Calculated properties

Task: estimate the PW91 result for the (10-10) surface plane of ordered Cd0.5Zn0.5S (space group P63mc, no. 186) (film thickness 6.9 Å).
Answer: IP 5.92 eV

Task: estimate the PBE+D3(BJ) result for a nanosheet of ordered Sb2S1.5Se1.5 (space group Pm, no. 6) (2 ML).
Answer: IP 5.07 eV

Task: estimate the HSE06@PBE result for the (010) surface plane of ordered Ga0.5Al0.5N (space group Cm, no. 8) (film thickness 4.8 Å).
Answer: IP 6.33 eV

Q: What does PBEsol give for the (110) surface plane of zinc-blende InN (film thickness 7.1 Å)?
A: The IP is 5.36 eV.

Task: estimate the r2SCAN result for the (001) surface plane of moganite (SiO2) (film thickness 10.3 Å).
Answer: IP 6.99 eV
Measurements on SiO2 (amorphous) find an ionisation energy of 9.4 eV.

Task: estimate the PBE0@PBE result for the (001) surface plane of chlorargyrite (AgCl) (film thickness 8.4 Å).
Answer: IP 7.13 eV
In the lab, AgCl (Fm-3m) shows an ionisation energy of 6 eV (photoemission threshold).

Task: estimate the LDA result for a nanosheet of HfSn2S4Se2 (space group Cm, no. 8) (2 ML) (remark: doubtful).
Answer: IP 6.52 eV

Task: estimate the PBEsol result for the (100) surface of Ba2CdAs2 (space group Cmc21) (9.1 Å film).
Answer: IP 3.47 eV

Task: estimate the PBE0@PBE result for a nanosheet of ordered In0.5Ga0.5Se (space group R3m, no. 160) (1 ML) (remark: doubtful).
Answer: IP 6.60 eV

Q: What does HSE06@PBE give for the (001) surface plane of ordered SrHf0.5Zr0.5O3 (space group P21/c, no. 14) (film thickness 5.9 Å)?
A: The IP is 6.20 eV.

Q: What does PBE0@PBE give for the (11-20) surface plane of SrPbCl4 (space group R-3m, no. 166) (film thickness 10.0 Å)?
A: The IP is 8.07 eV.

Q: What does SCAN give for a sheet of Pt4Se3S3Te2 (remark: doubtful)?
A: The IP is 4.97 eV.

Q: What does PBE0@PBE give for the (010) surface plane of SiGe2N4 (space group P21/m, no. 11) (film thickness 6.0 Å)?
A: The IP is 7.44 eV.

Task: estimate the PBE0@PBE result for the (100) surface of Cd2ZnS2Se (space group I-4m2) (6.1 Å film).
Answer: IP 6.62 eV

Task: estimate the SCAN result for the (100) surface plane of ordered Ga0.6Al0.4P0.8As0.2 (space group Imm2, no. 44) (film thickness 7.9 Å).
Answer: IP 5.72 eV

Q: What does PBEsol give for the (010) surface of Ge2STe (space group Cm) (4.0 Å film)?
A: The IP is 4.84 eV.